First-principles data

Crystal & Space group & Case & Theory & Remark & Result \\
\hline
In$_{3}$Se$_{2}$S$_{2}$ & R3m, No. 160 & - & r²SCAN+rVV10 & - & density of states within about 0.4 eV of the Fermi level 0.316 states/eV per atom \\
ordered MgGeSb$_{1.5}$As$_{0.5}$ & C2, No. 5 & - & HSE06 hybrid DFT & - & density 4.464 g/cm³; mean distance to the nearest neighbour 2.570 Å; lattice constant a 13.34 Å; lattice constant b 6.340 Å; lattice constant c 6.265 Å; β of the conventional cell 117.1 ° \\
Cs2TlTiBr6 & I4/mmm & Se substituting for Br, 1 in 18 & PBEsol+DMFT & - & largest lasting moment of a d shell in the paramagnet 1.016 μB; largest instantaneous moment of a d shell 1.477 μB \\
Fe$_{2}$CoRu$_{5}$Ga$_{8}$ intermetallic & I4/mmm, No. 139 & - & r2SCAN meta-GGA & doubtful & calculated band gap 0.00 eV \\